Computed values

| Compound | Symmetry | Case | Theory | Remark | Result |
|---|---|---|---|---|---|
| Ba2Ag(PO4)2(100) slab | C2/m | terminated by half a layer of Ag over O, from the bulk band edges | r²SCAN | - | ionization potential 5.98 eV |
| Ba2ZnO3 | C2/c | point defect F_O, at (0.18, 0.33, 0.87), Wyckoff 8f | r²SCAN with HSE06 band edges | - | unpaired electron number in the q = +1 state 0.00; unpaired electron number in the q = 0 state 1; unpaired electron number in the q = -1 state 0.00 |
| BaAs2O6 | C2/c | (110) surface, ending in O over Ba | r²SCAN | - | surface energy γ 0.51 J/m^2 |
| BaNbRhAs2(001) slab | I-4m2 | terminated by half a layer of Ba over As | r²SCAN | - | Ba surface-atom displacement along the outward normal, referenced to the slab center -0.41 Å |
| D022 TaNi3 | I4/mmm | neutral point defect V_Ta, in the tantalum-rich limit | r²SCAN | - | unrelaxed formation energy E_f 3.99 eV; net moment change 0.0 Bohr magnetons |
| Cu2ZnSiSe2S2 | Pmn2_1 | random solid solution | r²SCAN | - | E_f -0.57 eV atom⁻¹ |
| Y2CuGe6(011) slab | Amm2 | terminated by half a layer of Ge over Y, Ge and Ge | r²SCAN | - | electron work function 3.76 eV |
| double perovskite La2CoFeO6(10-11) slab | R-3 | terminated by half a layer of LaO over O and Fe, from the bulk band edges | r²SCAN+U | - | electron affinity (EA) 3.02 eV |
| Gd3Y13O24 | C2 | (001) surface, ending in YO3 over 2 Y, from the bulk band edges | HSE | - | ionization potential 5.70 eV |
| CdSbP | C2 | point defect S_P | DD-RSH-CAM | - | ε(0/+) − Ev 0.65 eV; Ec − ε(0/+) 0.00 eV |
| Sr2CdZnO2Se2 | P3m1 | neutral Se vacancy, site 1b at 1/3 2/3 0.81, Se-rich | r²SCAN | - | unrelaxed formation energy E_f 3.50 eV; net moment change 0.0 Bohr magnetons |
| Pb0.933Zn0.067Te | Fm-3m | random alloy | r²SCAN+rVV10 | The cell didn't keep the structure that is given, since its atoms moved up to 1.3 Å from their sites, so its values are those of a distorted form | alloy formation energy relative to the end members 7.7 meV per atom; Ω (regular solution model) 0.248 eV per shared site; mass per unit volume 7.92 g cm⁻³; volume expansion relative to Vegard's rule 2.3 % |